First-principles data

Al2 Cr1 [#139] | DFT (r2SCAN) | density 4.16 g/cm³ | energy above competing phases 80 meV/atom | cohesive energy 3.69 eV/atom | states at Fermi level 0.20 per eV per atom
Fe3 Li3 Mn2 O8 [#1] | DFT (r2SCAN) | density 3.87 g/cm³ | cohesive energy 4.91 eV/atom
Cl4 O3 Ta2 [#12] | r2SCAN+rVV10 | density 4.47 g/cm³ | energy above competing phases 35 meV/atom | cohesive energy 5.71 eV/atom
C15 LaNi2 [#227] | DFT-PBE | density 8.48 g/cm³ | energy above competing phases 23 meV/atom | cohesive energy 4.90 eV/atom | states at Fermi level 0.52 per eV per atom
Ca1 Mn1 O2 [#227] | r2SCAN+U | density 4.29 g/cm³
Cu4FeS5 [Imm2] | DFT-PBE | density 4.39 g/cm³ | energy above competing phases 27 meV/atom | cohesive energy 3.69 eV/atom | states at Fermi level 0.77 per eV per atom
Cu1 O3 Si1 [#51] | r2SCAN+rVV10 | density 4.14 g/cm³ | energy above competing phases 51 meV/atom | cohesive energy 5.60 eV/atom
Al1 Fe2 W1 [#225] | DFT (r2SCAN) | density 10.50 g/cm³ | cohesive energy 5.33 eV/atom | states at Fermi level 0.36 per eV per atom
HfFeRu4Ge2 [I41/amd] | DFT-PBE | density 11.30 g/cm³ | energy above competing phases 3 meV/atom | cohesive energy 6.10 eV/atom | states at Fermi level 0.26 per eV per atom
Rh1 Zn2 [#70] | DFT (r2SCAN) | density 9.54 g/cm³ | energy above competing phases 52 meV/atom | cohesive energy 3.17 eV/atom | states at Fermi level 0.39 per eV per atom
Rb2O3(ClO4) [Imm2] | DFT (r2SCAN) | density 3.16 g/cm³ | energy above competing phases 48 meV/atom | cohesive energy 2.96 eV/atom
As1 Co1 O4 [#63] | r2SCAN+U | density 4.78 g/cm³ | energy above competing phases 46 meV/atom
Gd4 Pd1 Sb4 [#160] | DFT (r2SCAN) | density 7.82 g/cm³ | energy above competing phases 23 meV/atom | cohesive energy 4.65 eV/atom | states at Fermi level 0.15 per eV per atom
Os2 Si2 Sm1 [#139] | DFT (r2SCAN) | density 11.42 g/cm³ | energy above competing phases -111 meV/atom | states at Fermi level 0.50 per eV per atom
CsK4FeO4 [I-4] | DFT-PBE | density 2.32 g/cm³ | energy above competing phases 76 meV/atom | cohesive energy 3.36 eV/atom | states at Fermi level 0.08 per eV per atom
Ca3 N3 V1 [#63] | r2SCAN+rVV10 | density 3.23 g/cm³ | energy above competing phases -34 meV/atom | cohesive energy 5.02 eV/atom
MnNb3S6 [P6322] | r2SCAN+rVV10 | density 4.82 g/cm³ | energy above competing phases -35 meV/atom | cohesive energy 5.56 eV/atom | states at Fermi level 0.33 per eV per atom; vs observed: density 4.78 g/cm³ (X-ray)
Sc3 Te1 [#223] | DFT-PBE | density 4.70 g/cm³ | cohesive energy 4.12 eV/atom | states at Fermi level 1.11 per eV per atom
Rb1 S3 Ta1 [#36] | DFT (r2SCAN) | density 4.11 g/cm³ | energy above competing phases -33 meV/atom | cohesive energy 4.85 eV/atom
Au1 In1 Te2 [#121] | r2SCAN+rVV10 | density 7.05 g/cm³ | energy above competing phases 7 meV/atom | cohesive energy 3.14 eV/atom
In5 Pr1 Pt3 [#38] | DFT (r2SCAN) | density 11.18 g/cm³ | energy above competing phases 101 meV/atom | states at Fermi level 0.53 per eV per atom
Ba1 Co4 Ge1 O7 [#216] | r2SCAN+U | density 5.96 g/cm³ | energy above competing phases 90 meV/atom
Ca1 Gd1 O6 Ti2 [#31] | DFT (r2SCAN) | density 5.67 g/cm³ | energy above competing phases -4 meV/atom | cohesive energy 6.74 eV/atom | states at Fermi level 0.24 per eV per atom
PbTa2O6 [P-31m] | DFT (r2SCAN) | density 8.44 g/cm³ | energy above competing phases 32 meV/atom | cohesive energy 6.71 eV/atom